DFT results

TaScO₄ in P-4m2, No. 115, pressure: 10 GPa by GGA-PBEsol → theoretical minimum direct band gap 3.146 eV
TiSnSe4 in P-3m1, +1.5% biaxial strain in the (0001) plane, other dimensions held by PBE+D3(BJ) (remark: doubtful) → average DOS within approximately ±0.2 eV of the Fermi level 0.199 states/eV per atom